First-principles data

gaseous Ir(iPr-amd)(C2H4), name: (N,N'-diisopropylacetamidinato)(ethylene)iridium
functional: binary-encounter-Bethe (BEB) theory on Hartree-Fock orbitals with an ωB97M-V threshold
remark: not checked against measurements
total electron-impact ionization cross section at the peak: 37.1 Å²
electron energy E_max at peak ionization cross section: 74 eV

gaseous Zn(OSiMe3)2, name: bis(trimethylsiloxo)zinc
functional: binary-encounter-Bethe (BEB) theory on G0W0 levels//ωB97X-D3(BJ)
remark: this method missed its lab check
total electron-impact ionization cross section at the peak: 31.2 Å²

gaseous SrMe2, name: dimethylstrontium
functional: binary-encounter-Bethe (BEB) theory on Hartree-Fock orbitals with an ωB97M-V threshold
remark: this method missed its lab check
total electron-impact ionization cross section at the peak: 12.3 Å²

gaseous Mo(CO)4(SMe2), name: tetracarbonyl(dimethyl sulfide)molybdenum
functional: binary-encounter-Bethe (BEB) theory on G0W0 levels//ωB97X-D3(BJ)
remark: not checked against measurements
total electron-impact ionization cross section at the peak: 29.1 Å²
electron energy E_max at peak ionization cross section: 78 eV

gaseous Ir(allyl)(CO), name: (allyl)(carbonyl)iridium
functional: binary-encounter-Bethe (BEB) theory on G0W0 levels//ωB97X-D3(BJ)
remark: not checked against measurements
total electron-impact ionization cross section at the peak: 19.5 Å²
electron energy E_max at peak ionization cross section: 72 eV

gaseous Se(NH2), name: amidoselenium
functional: binary-encounter-Bethe (BEB) theory on G0W0 levels//ωB97X-D3(BJ)
remark: this method missed its lab check
total electron-impact ionization cross section at the peak: 7.48 Å²

gaseous GeH(OMe)2, name: hydridodimethoxogermanium
functional: binary-encounter-Bethe (BEB) theory on G0W0 levels//ωB97X-D3(BJ)
remark: this method missed its lab check
total electron-impact ionization cross section at the peak: 13.4 Å²

gaseous MgH(NiPr2), name: (diisopropylamido)hydridomagnesium
functional: binary-encounter-Bethe (BEB) theory on G0W0 levels//ωB97X-D3(BJ)
remark: this method missed its lab check
total electron-impact ionization cross section at the peak: 23.8 Å²

gaseous GeEtCl, name: chloro(ethyl)germanium
functional: binary-encounter-Bethe (BEB) theory on G0W0 levels//ωB97X-D3(BJ)
remark: this method missed its lab check
total electron-impact ionization cross section at the peak: 13.5 Å²

gaseous BH2(SiH3), name: (silyl)borane
functional: binary-encounter-Bethe (BEB) theory on G0W0 levels//ωB97X-D3(BJ)
remark: this method missed its lab check
total electron-impact ionization cross section at the peak: 7.61 Å²

gaseous TaF2(NH2), name: amidodifluorotantalum
functional: binary-encounter-Bethe (BEB) theory on G0W0 levels//ωB97X-D3(BJ)
remark: not checked against measurements
total electron-impact ionization cross section at the peak: 10.4 Å²
electron energy E_max at peak ionization cross section: 82 eV

gaseous Se(iPr), name: isopropylselenium
functional: binary-encounter-Bethe (BEB) theory on Hartree-Fock orbitals with an ωB97M-V threshold
remark: this method missed its lab check
total electron-impact ionization cross section at the peak: 12.1 Å²

gaseous RuClBr2, name: dibromochlororuthenium
functional: binary-encounter-Bethe (BEB) theory on G0W0 levels//ωB97X-D3(BJ)
remark: not checked against measurements
total electron-impact ionization cross section at the peak: 17.2 Å²
electron energy E_max at peak ionization cross section: 66 eV

gaseous CoI, name: cobalt monoiodide
functional: binary-encounter-Bethe (BEB) theory on G0W0 levels//ωB97X-D3(BJ)
remark: not checked against measurements
total electron-impact ionization cross section at the peak: 9.14 Å²
electron energy E_max at peak ionization cross section: 80 eV

gaseous Se(vinyl)Cl, name: chloro(vinyl)selenium
functional: binary-encounter-Bethe (BEB) theory on Hartree-Fock orbitals with an ωB97M-V threshold
remark: this method missed its lab check
total electron-impact ionization cross section at the peak: 11.8 Å²

gaseous OsOCl, name: chlorooxoosmium
functional: binary-encounter-Bethe (BEB) theory on G0W0 levels//ωB97X-D3(BJ)
remark: not checked against measurements
total electron-impact ionization cross section at the peak: 10.8 Å²
electron energy E_max at peak ionization cross section: 74 eV

gaseous GeCl3(OAc), name: (acetato)trichlorogermane
functional: binary-encounter-Bethe (BEB) theory on G0W0 levels//ωB97X-D3(BJ)
remark: this method missed its lab check
total electron-impact ionization cross section at the peak: 20.0 Å²

gaseous OsCl, name: osmium monochloride
functional: binary-encounter-Bethe (BEB) theory on G0W0 levels//ωB97X-D3(BJ)
remark: not checked against measurements
total electron-impact ionization cross section at the peak: 11.1 Å²
electron energy E_max at peak ionization cross section: 64 eV

gaseous BMe3(NHMe2), name: (dimethylamine)trimethylboron
functional: binary-encounter-Bethe (BEB) theory on Hartree-Fock orbitals with an ωB97M-V threshold
remark: this method missed its lab check
total electron-impact ionization cross section at the peak: 19.5 Å²

gaseous Sn(NEtMe), name: (ethylmethylamido)tin
functional: binary-encounter-Bethe (BEB) theory on G0W0 levels//ωB97X-D3(BJ)
remark: this method missed its lab check
total electron-impact ionization cross section at the peak: 16.6 Å²

gaseous BaCl, name: barium monochloride
functional: binary-encounter-Bethe (BEB) theory on G0W0 levels//ωB97X-D3(BJ)
remark: this method missed its lab check; too low, as an outer core shell is left out
total electron-impact ionization cross section at the peak: 10.4 Å²

gaseous TiCl4(NCMe), name: (acetonitrile)tetrachlorotitanium
functional: binary-encounter-Bethe (BEB) theory on G0W0 levels//ωB97X-D3(BJ)
remark: not checked against measurements
total electron-impact ionization cross section at the peak: 24.1 Å²
electron energy E_max at peak ionization cross section: 71 eV

gaseous PH2(NiPr2), name: (diisopropylamino)phosphine
functional: binary-encounter-Bethe (BEB) theory on Hartree-Fock orbitals with an ωB97M-V threshold
remark: this method missed its lab check
total electron-impact ionization cross section at the peak: 22.1 Å²

gaseous RhCp(CO)(PH3), name: carbonyl(cyclopentadienyl)(phosphine)rhodium
functional: binary-encounter-Bethe (BEB) theory on G0W0 levels//ωB97X-D3(BJ)
remark: not checked against measurements
total electron-impact ionization cross section at the peak: 27.5 Å²
electron energy E_max at peak ionization cross section: 72 eV

gaseous LuBr2, name: lutetium dibromide
functional: binary-encounter-Bethe (BEB) theory on G0W0 levels//ωB97X-D3(BJ)
remark: not checked against measurements
total electron-impact ionization cross section at the peak: 13.4 Å²
electron energy E_max at peak ionization cross section: 62 eV

gaseous Si(allyl)F3, name: (allyl)trifluorosilane
functional: binary-encounter-Bethe (BEB) theory on Hartree-Fock orbitals with an ωB97M-V threshold
remark: this method missed its lab check
total electron-impact ionization cross section at the peak: 11.4 Å²

gaseous Si(OtBu)2, name: bis(tert-butoxo)silicon
functional: binary-encounter-Bethe (BEB) theory on Hartree-Fock orbitals with an ωB97M-V threshold
remark: this method missed its lab check
total electron-impact ionization cross section at the peak: 26.2 Å²

gaseous Co(SiH3)(CO), name: carbonyl(silyl)cobalt
functional: binary-encounter-Bethe (BEB) theory on G0W0 levels//ωB97X-D3(BJ)
remark: not checked against measurements
total electron-impact ionization cross section at the peak: 11.8 Å²
electron energy E_max at peak ionization cross section: 78 eV

gaseous BBr, name: boron monobromide
functional: binary-encounter-Bethe (BEB) theory on G0W0 levels//ωB97X-D3(BJ)
remark: this method missed its lab check
total electron-impact ionization cross section at the peak: 6.12 Å²

gaseous SeHCl, name: chlorohydridoselenium
functional: binary-encounter-Bethe (BEB) theory on G0W0 levels//ωB97X-D3(BJ)
remark: this method missed its lab check
total electron-impact ionization cross section at the peak: 8.27 Å²

gaseous FeMe2, name: dimethyliron
functional: binary-encounter-Bethe (BEB) theory on G0W0 levels//ωB97X-D3(BJ)
remark: not checked against measurements
total electron-impact ionization cross section at the peak: 10.5 Å²
electron energy E_max at peak ionization cross section: 77 eV

gaseous GaMe2Cl, name: chlorodimethylgallium
functional: binary-encounter-Bethe (BEB) theory on Hartree-Fock orbitals with an ωB97M-V threshold
remark: this method missed its lab check
total electron-impact ionization cross section at the peak: 11.9 Å²